Computed values

CaAlSi (space group C2/m) by r2SCAN → calculated density 2.44 g/cc, energy above the convex hull of competing phases 35 meV/atom, cohesive energy per atom 3.86 eV/atom, density of states at the Fermi level 0.32 per eV per atom
RbIrTcF6 (space group F-43m) by r2SCAN → calculated density 5.26 g/cc, energy above the convex hull of competing phases 445 meV/atom, cohesive energy per atom 4.06 eV/atom
Tl2GaF5 (space group P21/m) by PBE → calculated density 5.80 g/cc, energy above the convex hull of competing phases 6 meV/atom, cohesive energy per atom 3.79 eV/atom
HgSiTe3 (space group C2/m) by vdW-DF3-opt2 → calculated density 6.23 g/cc, energy above the convex hull of competing phases 41 meV/atom
H6Si2O (space group P21) by r2SCAN+D4 → calculated density 1.19 g/cc, energy above the convex hull of competing phases 57 meV/atom
BaAgF4 (space group I4/mcm) by r2SCAN+rVV10 → calculated density 5.13 g/cc, energy above the convex hull of competing phases 1 meV/atom, cohesive energy per atom 4.27 eV/atom
ScTiAsSe2 (space group R3m) by PBE+D3 → calculated density 5.23 g/cc, density of states at the Fermi level 0.29 per eV per atom
AlHTe (space group Cmc21) by r2SCAN → calculated density 3.63 g/cc, cohesive energy per atom 3.04 eV/atom